Calculated properties

r²SCAN+rVV10 run on SnCu2Se2S (No. 9) finished: atomization energy per atom = 3.73 eV atom⁻¹, D(EF) = 0.007 per eV per atom